Calculated properties

NaSrVF6 [P312] by r2SCAN+U -> NN V–F separation 1.95 Å, NN Na–F separation 2.25 Å, NN Sr–F separation 2.44 Å
Li2CuNpSe4 [P2/m] by r2SCAN -> NN Cu–Se separation 2.53 Å, NN Li–Se separation 2.64 Å, NN Np–Se separation 2.72 Å
C₈H₄CuN₄NiS₄ [#131] by r2SCAN+rVV10 -> NN C–H separation 1.08 Å, NN C–N separation 1.34 Å, NN C–S separation 1.71 Å, NN Cu–N separation 2.02 Å, NN Ni–S separation 2.15 Å
CuPdP2O7 [C2/c] by r2SCAN+U -> NN P–O separation 1.50 Å, NN Cu–O separation 1.89 Å, NN Pd–O separation 2.01 Å
SrBaGe [#62] by r2SCAN -> NN Sr–Ge separation 3.24 Å, NN Ba–Ge separation 3.39 Å
In5Sn7 [Pmm2] by r2SCAN -> shortest Sn–Sn distance 3.25 Å, NN In–Sn separation 3.28 Å
Sr2CrMoO6 [P21/c] by r2SCAN+U -> NN Mo–O separation 1.92 Å, NN Cr–O separation 1.95 Å, NN Sr–O separation 2.59 Å
PaUSb4 [P4mm] by r2SCAN+rVV10 -> shortest Sb–Sb distance 3.05 Å, NN Pa–Sb separation 3.14 Å, NN U–Sb separation 3.15 Å